First-principles data

Within r²SCAN, CoNiRhPt intermetallic (I-4m2, tetragonal) is found to have an unscreened Drude plasma energy of 6.78 eV, a localised surface plasmon Q factor (−ε1/ε2) for 633 nm light of 0.54, a solar-weighted absorptance of an optically thick sample of 28 %, a visible light transmission (VLT) through a 10 nm film of 15 %, a bandwidth of hyperbolic dispersion of 0.00 eV and a mean interband ε″ (800–2500 nm) of 38.

CaCo2Zn9 intermetallic (I41/amd, tetragonal) was studied in r2SCAN + spin-orbit coupling, where its μ_orb of Co (spins ∥ c) equals 0.086 μB and its Co orbital magnetic moment (spin quantization axis along a) equals 0.088 μB.

Within r2SCAN+U, LiMnAs2O7 (P1, triclinic) is found to have an average Li Bader charge of 0.92 e, an average Mn Bader charge of 1.94 e, an average As Bader charge of 2.87 e and an average O Bader charge of -1.23 e.

Y2Ni6B (yttrium nickel boride) (R-3m, rhombohedral) was studied in r²SCAN, where its unscreened Drude plasma energy equals 2.86 eV, its smallest principal Drude plasma energy ħω_p equals 2.59 eV, its lowest plasmon frequency equals 13.91 eV, its solar-weighted absorptance of an optically thick sample equals 43 %, its visible light transmission (VLT) through a 10 nm film equals 20 % and its bandwidth of hyperbolic dispersion equals 0.00 eV.

CdH2P2O7 (C2/c, monoclinic) was studied in r²SCAN, where its formation energy from the elements equals -1.92 eV/atom.

Within r²SCAN, Tb5Au2Sb (terbium gold antimonide) (I4/mcm, tetragonal) is found to have a G of 27.2 GPa, an E of 72.2 GPa, a Poisson's ratio ν of 0.33, a ρ_calc of 10.2 g cm⁻³, a bulk modulus of elasticity of 69.4 GPa and an AU of 0.60.

Ca4AuGe3 (calcium gold germanide) (Pmm2, orthorhombic) was studied in r²SCAN, where its density of states at the Fermi level equals 0.54 per eV per atom.

zinc(II) selenide (P42/mnm, tetragonal) was studied in r²SCAN, where its distance to the convex hull equals 53 meV per atom, its cohesive energy per atom equals 2.80 eV/atom and its ρ_calc equals 5.01 g cm⁻³. In experiments on ZnSe (F-43m), the density is 5.26 g/cm³ (theoretical density). In experiments on ZnSe (zincblende, F-43m), the cohesive energy is 2.7 eV per atom.

Within r2SCAN+rVV10, PdTcO5 (palladium technetium oxide) (P1, triclinic) is found to have an average volume per atom of 16.3 Å³ per atom.

Within r²SCAN, Sc5AuGa2 intermetallic (I4/mcm, tetragonal) is found to have a DOS at EF with SOC of 0.83 per eV per atom.

Within r²SCAN, Ti9Nb4Al11 intermetallic (Cmmm, orthorhombic) is found to have an average Ti Bader charge of 0.79 e, an average Nb Bader charge of -0.20 e and an average Al Bader charge of -0.57 e.

Ba2ScZrSe6 (Fm-3m) was studied in r2SCAN+rVV10, where its mean Bader basin volume V_Bader of Ba equals 29.4 Å^3, its mean Bader basin volume V_Bader of Sc equals 10.0 Å^3, its mean Bader basin volume V_Bader of Zr equals 12.6 Å^3 and its mean Bader basin volume V_Bader of Se equals 33.8 Å^3.

Nb2Ir2GaSb (I-42d) was studied in r²SCAN, where its mean Bader basin volume V_Bader of Nb equals 14.6 Å^3, its mean Bader basin volume V_Bader of Ir equals 23.9 Å^3, its mean Bader basin volume V_Bader of Ga equals 15.3 Å^3 and its mean Bader basin volume V_Bader of Sb equals 21.4 Å^3.

Within r²SCAN, manganese(II) hexacyanoruthenate(II) (P-31m, trigonal) is found to have an electron effective mass in the ab plane of 1.4 m_0 and an electron effective mass along [001] of 0.90 m_0.

Within r2SCAN+rVV10, K2PaU2S6 (potassium protactinium uranium sulfide) (C2/m, monoclinic) is found to have a Pa–S nearest-neighbor distance of 2.74 Å, a U–S nearest-neighbor distance of 2.80 Å and a K–S nearest-neighbor distance of 3.20 Å.

Within r2SCAN+rVV10, Na4PoS (I41/amd, tetragonal) is found to have an average volume per atom of 27.9 Å³ per atom.